First-principles data

the aqueous equilibrium [Ge(C2H3O2)(OH)4]⁻ + H2O ⇌ [Ge(C2H3O2)(OH)5]²⁻ + H⁺, ligand, in any protonation state: acetate | PBE0-D3(BJ)/SMD//B3LYP-D4 with no outer waters and a literature proton hydration energy (remark: the same calculation in ωB97M-V/SMD missed its lab check; the method's mean absolute error on like measurements is 4.1 log units) | pKa at 25 °C 21.2
amorphous hydrogenated silicon carbonitride (a-SiCN:H) containing 39 at.% hydrogen (Si$_{36}$N$_{22}$C$_{28}$H$_{54}$ model), reaction Si-C + HF → Si-F + H-C of one molecule with one Si-C bond, at one 1.87 Å bond picked for a low transition state, with the attacked Si bonded to 4 C, and the leaving C to 1 H and 3 Si at angles of 85°, 104° and 123° to the bond, at the transition state | r2SCAN+rVV10 (remark: the glass is a bond-switching model) | Bader charge of the attacked Si 2.75 e | Bader charge of the leaving C -1.92 e | Bader charge of the molecule's F -0.79 e | Bader charge of the transferred H 0.45 e
SiO$_{2}$ on strain-free, (001)-oriented Si$_{0.25}$Ge$_{0.75}$, Si atom (bonded to 2 O at 1.62 to 1.65 Å and 2 Ge at 2.32 to 2.37 Å; 0.9 Å into the Si0.25Ge0.75 from the interface) in a stack | DFT-HSE06 (remark: one small model of the interface; the alloy is an ordered stand-in) | intrinsic-atomic-orbital (IAO) charge of Si (ground state) 1.08 e
surface reaction OSiO* → SiO* + O* on the Si-terminated PtSi(011) surface (axes b < a < c) | harmonic transition-state theory on optB88-vdW//rev-vdW-DF2 (remark: the same calculation in rev-vdW-DF2 missed its lab check on barriers; the surface itself rearranges) | log10 of the backward rate constant in s⁻¹ (300 °C, per site at unit coverages) 10.9
F_i in a-In-Ga-Zn-O (In:Ga:Zn = 1:1:2), at a site where it rests at charge -1 as a fluoride ion, with F bonded to Zn at 2.05 Å, Zn at 2.36 Å, In at 2.53 Å, Fermi level at the conduction band minimum, against ½F2 | HSE06 (relaxed in HSE06) (remark: a learned potential made the glass; not checked against measurements; one site in one model) | formation energy (charge -1) -3.07 eV
C2H6 adsorbed on bare α-quartz SiO2(0001), closed by siloxane bridges, coverage 0.70 per nm², intact | RPBE-D3//r2SCAN+rVV10 (remark: not checked against measurements) | adsorption energy (negative if bound) -0.22 eV
gas-phase reaction Al(CH3CH(CH3)O)(N(CH3)2)2 → AlH(N(CH3)2)2 + CH3C(CH3)O | rev-vdW-DF2//PBE0-D3(BJ) (remark: the same calculation in ωB97M-V missed its lab check on main-group barriers; the saddle lies below the separated products) | activation enthalpy at 298 K (one step) 134.3 kJ/mol
first intermediate in the aqueous oxidation of the Ga-P bond of Ga(OH)2(H2O)-PH2 (a cluster model of GaP) by Cl2, 3 further explicit waters, etchant at 1 mol/L, multistep oxidation; at this point: with the bond whole and no new group other than water on the metal after the oxidant has split | B3LYP-D4/C-PCM | Ga-P distance (bond to the leaving group) 2.465 Å
interstitial H at the (112)[1-10] symmetric tilt grain boundary in C11b MoSi2, 4.89 solute atoms per nm² | DFT-r2SCAN | shortest H-Mo distance 1.90 Å | shortest H-Si distance 2.31 Å | Bader charge of the H solute -0.29 e | expansion normal to the boundary, relative to the clean one 0.03 Å
gas-phase dissociative ionization e⁻ + Ti(iPr)(OMe)3 → Ti(OMe)3⁺ + iPr + 2 e⁻ | B2GP-PLYP-D3(BJ)//ωB97X-D3(BJ) (remark: not checked against measurements) | thermochemical threshold energy at 0 K 8.64 eV
the gas-phase reaction Al(N(CH3)2)F2 → Al(CH3NCH2)F + HF | r2SCAN+rVV10//PBE0-D3(BJ) (remark: not checked against measurements) | reaction enthalpy at 298 K 388.6 kJ/mol
sphalerite-structure AlN:(Zn,Zr) with 8.33 at.% Zn and 8.33 at.% Zr relative to all cations, stress-free, one quasi-random Al40Zn4Zr4N48 cell | r2SCAN+rVV10 (remark: not checked against measurements) | energy relative to the wurtzite phase 39.4 meV per formula unit
aqueous conversion of [Ce(OH)3(H2O)3] (distorted octahedral, doublet) to [Ce(OH)3(H2O)] (tetrahedral, doublet), balanced by liquid water | LC-ωPBE-D3(BJ)/SMD//B3LYP-D4 with no outer waters (remark: not checked against measurements) | standard Gibbs energy change at 25 °C -5.0 kJ/mol
a-InGaZnO$_{4}$ (6.9 OH/nm²), Cl atom (in Cl5Si2; bonded to Si; one of 5 alike) of reacted Si2Cl6 (split into Cl5Si2 (on O) and Cl (on Ga)), coverage 0.86 per nm² | PBEsol ΔSCF on r2SCAN+rVV10 geometries (remark: not checked against measurements; one small patch, and a learned potential made the glass; the surface is metastable, as it has a lower form; other products may be lower) | core-level Cl 2p3/2 binding-energy shift (relative to Cl bonded to Si in gaseous Si2Cl6) -1.47 eV
fluorinated wurtzite ZnO(10-10), with 11.9 F per nm², ligand transfer F* + NbCl5 → Cl* + NbFCl4, which hands Cl to a top Zn atom (originally bonded to 4 F and 1 O), 1.34 nm² cell | r2SCAN+rVV10 (remark: this method missed its lab check on barriers; a higher saddle may lie on the way; a ligand has nearly transferred in the adsorbed state; a lower path may exist; much of the barrier may be the way back from a partly reacted state; the surface is metastable, as it has a lower form) | activation barrier (from the adsorbed state) 0.28 eV
a-Ga$_{2}$O$_{3}$, Ga atom (neighbours O at 1.85, 1.88, 1.91, 1.95 and 2.03 Å; nearest metal Ga at 2.85 Å; 5.25 Å from the defect) at an O vacancy holding one H (charge 0; as H on metal; the missing O was bonded to 3 Ga; nearest metals Ga at 1.8 Å, Ga at 2.2 Å, Ga at 2.2 Å, Ga at 3.0 Å and Ga at 3.2 Å) | HSE06 on r2SCAN geometries (remark: a learned potential made the glass; this form is never the stable one in HSE06) | net s spin on the atom (in its PAW sphere) 0.003 electrons | net p spin on the atom (in its PAW sphere) 0.002 electrons | net d spin on the atom (in its PAW sphere) 0.001 electrons
Si, Re$_{\mathrm{i}}$ defect, charge -1, spin 1, about Td symmetry, nucleus: Si with 4 Si at 2.36 Å, 6.08 Å from the atom with the most spin, mean of 24 alike | PBEsol on HSE06 geometries (remark: sensitive to the k-mesh; the isotropic part lacks core polarization) | isotropic ²⁹Si hyperfine coupling a -6.99 MHz | axial ²⁹Si hyperfine coupling b (A∥ = a + 2b) -0.32 MHz
H loss from adsorbed SiH$_{2}$N(C(CH$_{3}$)(NCH(CH$_{3}$)$_{2}$))(CH(CH$_{3}$)$_{2}$) to give SiHN(C(CH$_{3}$)(NCH(CH$_{3}$)$_{2}$))(CH(CH$_{3}$)$_{2}$)* and H* on the Si termination of CoSi$_{2}$(111) | rev-vdW-DF2 | Si-H distance in the transition state (breaking bond) 1.94 Å | magnitude of the transition state's imaginary frequency (rigid slab) 258 cm-1 | net Bader charge on the adsorbate in the transition state -0.41 e | zero-point correction to the forward barrier -0.06 eV
gas-phase reaction GeCl3(NHiPr) → GeHCl3 + HN=CMe2 | transition-state theory on PBE0-D3(BJ) (remark: not checked against measurements) | log10 of the high-pressure rate constant in s⁻¹ (200 °C) -15.4 | log10 of the high-pressure rate constant in s⁻¹ (300 °C) -10.4 | log10 of the high-pressure rate constant in s⁻¹ (400 °C) -6.9
monoclinic P21/c Hf$_{0.5}$Zr$_{0.5}$O$_{2}$ co-doped with In (12.5%) and Nb (12.5%) on the cation sublattice, stress-free, one quasi-random Hf12Zr12In4Nb4O64 cell | DFT (LDA) (remark: not checked against measurements) | shortest edge of the pseudocubic cell 5.056 Å | middle edge of the pseudocubic cell 5.156 Å | longest edge of the pseudocubic cell 5.216 Å
t-Hf$_{0.75}$Zr$_{0.25}$O$_{2}$:Ba (P42/nmc) with 3.12% Ba on the cation sublattice and 1.56% charge-compensating V_O on the O sublattice, stress-free, one quasi-random Hf23Zr8BaO63 cell | DFT-r2SCAN (remark: the same calculation in r2SCAN+rVV10 missed its lab check; the tetragonal cell is distorted, and is tetragonal only on average) | mean static permittivity (at fixed strain) 37.4 | lowest principal static permittivity (at fixed strain) 29.7 | middle principal static permittivity (at fixed strain) 32.9 | highest principal static permittivity (at fixed strain) 49.8
Ge$_{4}$Se$_{3}$S [#2], F$_{\mathrm{i}}$ defect, an ordered alloy | r2SCAN+rVV10 | distance from the F atom to its nearest neighbour, Ge (charge +1) 1.79 Å | distance from the F atom to its nearest neighbour, Ge (charge -1) 2.19 Å
decomposition of surface-bound CFO to surface-bound CF and oxygen adatom on Ir(111) | r2SCAN+rVV10//rev-vdW-DF2 (remark: the same calculation in rev-vdW-DF2 missed its lab check) | activation barrier from the adsorbed reactant 1.88 eV
3C-SiC, H$_{\mathrm{C}}$ defect | DFT-r2SCAN | Bader charge of the H atom (defect charge +3) -0.57 e | Bader charge of the H atom (defect charge +1) -0.80 e | Bader charge of the H atom (defect charge 0) -0.81 e
single Pd adatom on a free-standing pristine 1T-HfSe$_{2}$ monolayer, where it lands, in a periodic sheet of 48 atoms | HSE06+rVV10 on r2SCAN+rVV10 geometries | highest filled level relative to the vacuum (on the atom's side) -5.92 eV | lowest empty level relative to the vacuum (on the atom's side) -4.76 eV
bare RuAl(110) surface, Ta atom (bonded to 5 F, and to 2 Ru and Al of the surface) of intact adsorbed TaF5, coverage 1.00 per nm² | PBEsol ΔSCF on r2SCAN+rVV10 geometries (remark: its lab check passed, but had no case like this; its calibration, in a metal, may not carry over; less sure for a transition metal in a compound) | core-level Ta 4f7/2 binding energy (from the Fermi level, calibrated to one measured line) 25.05 eV
a single Ru adatom on two layers of pseudomorphic Ru on Pt(111) | transition-state theory on r2SCAN+rVV10 (remark: not checked against measurements; the added element's arrangement is assumed) | rate per path of hopping in the easiest direction (25 °C) 360 s⁻¹ | rate per path of hopping in the easiest direction (100 °C) 36000 s⁻¹ | rate per path of hopping in the easiest direction (250 °C) 6.8e+06 s⁻¹ | rate per path of hopping in the easiest direction (400 °C) 1.2e+08 s⁻¹
monoclinic HfO$_{2}$, N$_{\mathrm{i}}$ defect, net spin 0 μB at charge +1 and 1 μB at charge 0, in a metastable form at charge 0 | HISS (remark: depends on the cell's size; the host also self-traps holes; such values missed their lab check) | emission width at 0 K (hole capture at charge 0) 0.56 eV
individual Ru adatom on a one-atom-thick W overlayer lattice-matched to its Ru(0001) substrate | r2SCAN+rVV10 (remark: not checked against measurements; the added element's arrangement is assumed) | hopping diffusion barrier in the easiest direction 0.389 eV
As substituting for Si at the coincidence interface of C54 TiSi2(001) with Ru(0001), one solute atom per 0.79 nm², matched at 1:3 surface cells, rotated by 29.9°, Ru strained by 2% and 1.4%, with a the shortest axis and c the longest | DFT-PBEsol (remark: not checked against measurements; an idealized interface, with no sites tried inside the Ru) | segregation energy from a substitutional site in bulk TiSi2 (negative if bound) (most stable site) -0.05 eV
single CO molecule on suspended graphene with one H-terminated nanopore (ten atoms of two adjacent rings missing, one H on each of 8 rim atoms) | r2SCAN+rVV10 (remark: r2SCAN+rVV10 missed its lab check on the few such cases measured) | energy relative to the free gas (at the transition state for passing through) 0.205 eV | adsorption energy (in its physisorption well, negative if bound) -0.145 eV | barrier to pass through the sheet from its physisorption well 0.35 eV
(100)-oriented copper with a clean surface, etch step CF4(g) → CF3 (on 1 Cu) + F (on 2 Cu) (CF4 breaking its C-F bond), 1.01 nm² cell | r2SCAN+rVV10 | Bader charge of the reacting Cu atom at the transition state 0.19 e | Bader charge of the reacting C atom at the transition state 2.20 e | Bader charge of the reacting F atom at the transition state -0.67 e